DFT results

formula, functional, remark, result
"loss of one O atom from adsorbed WOI2 to the surface, forming WI2* and O*, on Si-terminated WSi2(112) in the tetragonal phase", rev-vdW-DF2, "the saddle has no imaginary mode on a rigid slab; the barrier may be too low, as DFT didn't follow the whole path", W-O distance in the transition state (breaking bond) 3.23 Å; net Bader charge on the adsorbate in the transition state -1.77 e; zero-point correction to the forward barrier -0.02 eV
elementary step WOF* + * → WF* + O* on W(110), rev-vdW-DF2, -, W-O distance in the transition state (breaking bond) 3.12 Å; magnitude of the transition state's imaginary frequency (rigid slab) 169 cm-1; net Bader charge on the adsorbate in the transition state -1.17 e; zero-point correction to the forward barrier -0.03 eV